DFT-PBE run on barium platinum selenide (BaPtSe6) (R-3, rhombohedral) finished: theoretical density = 6.36 g/cc, formation energy ΔE_cp relative to the most competing phases = 48 meV/atom, atomization energy per atom = 3.53 eV/atom
DFT (r2SCAN) run on YNiPt3Cu (P-6m2) finished: theoretical density = 13.36 g/cc, formation energy ΔE_cp relative to the most competing phases = 62 meV/atom, atomization energy per atom = 5.60 eV/atom, N(E_F) = 0.63 per eV per atom